First-principles data

Formula	Symmetry	Case	Functional	Result
InP	F-43m, #216	interstitial Cu at the perfect screw dislocation, Burgers vector 1/2⟨110⟩, line along ⟨110⟩, core structure: glide set, reconstructed with a double period, one defect per 16.7 Å of line	r²SCAN	distance from Cu to its nearest atom (in the bulk, charge +1) 2.38 Å; Löwdin charge of Cu (in the bulk, charge +1) 0.81 e
AlSb	F-43m	interstitial Cu at the Sb core of the 30° Shockley partial, Burgers vector 1/6⟨112⟩, line along ⟨110⟩, glide plane (111), core structure: glide set, with its core atoms paired along the line, one defect per 17.5 Å of line	r²SCAN	distance from Cu to its nearest atom (at the core, charge -1) 2.50 Å; Löwdin charge of Cu (at the core, charge -1) 0.61 e; distance of its best site from the core's centre (charge -1) 1.3 Å; excess Voronoi volume of its best site in the clean core (charge -1) 3.1 %